crystal	method	remark	Gibbs free energy change on adsorption (harmonic) at 200 °C and 10 Pa [eV]	Gibbs free energy change on adsorption (harmonic) at 300 °C and 10 Pa [eV]	Gibbs free energy change on adsorption (harmonic) at 400 °C and 10 Pa [eV]
Al(N(CH3)2)2F adsorbed on Al/Ru-terminated RuAl(110)	optB88-vdW//rev-vdW-DF2	the same calculation in rev-vdW-DF2 missed its lab check on binding energies	-1.35	-1.03	-0.72